We ran r²SCAN on Cu3Zn13 (Amm2) and found that its mean atomic volume is 13.4 Å³ per atom. We ran r²SCAN on RhIrIn4 (No. 123) and found that its mean atomic volume is 21.3 Å³ per atom.